Computed values

isolated TiO2(101) slab of 6 cation layers cleaved from bulk anatase (I41/amd), bare 2×1 supercell of 39 Å² with 1 Zn substituting for Ti and 1 O vacancy, dopants in cation layer 2 from the surface; r2SCAN+rVV10 (remark: not checked against measurements); mean effective coordination number of Zn: 4.8; mean bond length of Zn: 2.005 Å; mean Bader charge of Zn: 1.39 e; shortest distance from Zn to O vacancy: 2.01 Å; mean change in the bond vectors far from the dopants: 0.02 Å
freestanding (101)-oriented tetragonal ZrO2 (P42/nmc) thin film with a thickness of 6 cation layers, indexed using lattice constants 3.6 × 3.6 × 5.2 Å, uncoated, 1 V_O and 1 Zr-site Zn per lateral cell of 45 Å², dopants confined to the outermost cation plane; r2SCAN+rVV10 (remark: not checked against measurements; the doped film is only metastable); mean effective coordination number of Zn: 3.5; mean bond length of Zn: 1.981 Å; mean Bader charge of Zn: 1.33 e; shortest distance from Zn to O vacancy: 2.33 Å; mean change in the bond vectors far from the dopants: 0.02 Å